Calculated properties

Crystal & Space group & System & Method & Mean distance to the nearest neighbour [Å] & Distance between the film's outermost nuclei [Å] & Shortest distance between two atoms [Å] \\
\hline
C40 VSi2 & P6422 & (0001) surface, 12.6 Å film & PBEsol & 2.475 & 10.68 & 2.429 \\